Computed values

formula	symmetry	theory	result
monoclinic Ba4SiI4	C2/m, #12	r2SCAN+rVV10 shifted to the HSE06 gap	refractive index in the long-wavelength limit 2.48; high-frequency dielectric constant 6.17; n at 589 nm 2.08; zero-frequency electronic birefringence Δn(0) 0.139; birefringence (λ = 589 nm) 0.221; lowest photon energy with direct absorption coefficient α_dir ≥ 1 μm⁻¹ 0.85 eV
RbGdHgS3	Cmcm	r2SCAN+rVV10 shifted to the HSE06 gap	refractive index in the long-wavelength limit 2.30; high-frequency dielectric constant 5.28; n at 589 nm 2.43; zero-frequency electronic birefringence Δn(0) 0.193; birefringence (λ = 589 nm) 0.234; reciprocal dispersive power 12
orthorhombic FrCuCm2S4	Cmcm, #63	r2SCAN+rVV10 shifted to the HSE06 gap	refractive index in the long-wavelength limit 2.49; high-frequency dielectric constant 6.19; n at 589 nm 2.70; zero-frequency electronic birefringence Δn(0) 0.128; birefringence (λ = 589 nm) 0.195; lowest photon energy with direct absorption coefficient α_dir ≥ 1 μm⁻¹ 2.66 eV
RbGdMnO3	Cmcm	r2SCAN+U shifted to the HSE06 gap	refractive index in the long-wavelength limit 1.85; high-frequency dielectric constant 3.42; n at 589 nm 1.90; zero-frequency electronic birefringence Δn(0) 0.097; birefringence (λ = 589 nm) 0.107; reciprocal dispersive power 24
monoclinic ScCuSe2	P2/m, #10	r2SCAN shifted to the HSE06 gap	refractive index in the long-wavelength limit 3.09; high-frequency dielectric constant 9.52; n at 589 nm 4.07; zero-frequency electronic birefringence Δn(0) 0.052; birefringence (λ = 589 nm) 0.287; lowest photon energy with direct absorption coefficient α_dir ≥ 1 μm⁻¹ 1.85 eV
Li3Y3ZrSe8	R-3m	r2SCAN shifted to the HSE06 gap	refractive index in the long-wavelength limit 2.55; high-frequency dielectric constant 6.51; n at 589 nm 2.85; zero-frequency electronic birefringence Δn(0) 0.165; birefringence (λ = 589 nm) 0.278; lowest photon energy with direct absorption coefficient α_dir ≥ 1 μm⁻¹ 2.25 eV
monoclinic ZnAgBr3	C2/m, #12	r2SCAN+rVV10 shifted to the HSE06 gap	refractive index in the long-wavelength limit 1.96; high-frequency dielectric constant 3.86; n at 589 nm 2.02; zero-frequency electronic birefringence Δn(0) 0.067; birefringence (λ = 589 nm) 0.075; reciprocal dispersive power 25
RbNa2Au3P2	R-3m	r2SCAN shifted to the HSE06 gap	refractive index in the long-wavelength limit 3.33; high-frequency dielectric constant 11.1; n at 589 nm 3.44; zero-frequency electronic birefringence Δn(0) 0.767; birefringence (λ = 589 nm) 0.418; lowest photon energy with direct absorption coefficient α_dir ≥ 1 μm⁻¹ 1.10 eV
triclinic SbP4O12	P-1, #2	r2SCAN shifted to the HSE06 gap	refractive index in the long-wavelength limit 1.66; high-frequency dielectric constant 2.76; n at 589 nm 1.69; zero-frequency electronic birefringence Δn(0) 0.052; birefringence (λ = 589 nm) 0.062; reciprocal dispersive power 33
monoclinic C3H6BiN9O	P21/c, #14	r2SCAN shifted to the HSE06 gap + SOC	refractive index in the long-wavelength limit 2.05; high-frequency dielectric constant 4.19; n at 589 nm 2.17; zero-frequency electronic birefringence Δn(0) 0.592; birefringence (λ = 589 nm) 0.692; reciprocal dispersive power 10
triclinic C8H17NSSi	P-1, #2	r2SCAN+rVV10 shifted to the HSE06 gap	refractive index in the long-wavelength limit 1.68; high-frequency dielectric constant 2.83; n at 589 nm 1.72; zero-frequency electronic birefringence Δn(0) 0.139; birefringence (λ = 589 nm) 0.169; reciprocal dispersive power 25
trigonal V2ZrRaO8	P-3m1, #164	r2SCAN shifted to the HSE06 gap	refractive index in the long-wavelength limit 1.92; high-frequency dielectric constant 3.69; n at 589 nm 1.97; zero-frequency electronic birefringence Δn(0) 0.058; birefringence (λ = 589 nm) 0.057; reciprocal dispersive power 25